Calculated properties

When Si substituting for Al (site 2 of 5) in Ga3Al5N7P [P3m1] (1 in 15) is calculated with PET-OMat-S (machine-learned potential), the substitutional energy is 1.82 eV.

We ran WC on MgP4 [P21/c] and found that its strong optical absorption onset E_onset at 10 μm⁻¹ is 2.096 eV, its reflectance R at λ = 589 nm is 36.28 %, its index of refraction at 589 nm is 3.968, its extinction coefficient k at 589 nm is 0.476, its index of refraction at 193 nm is 1.693 and its extinction coefficient k at 193 nm is 2.841.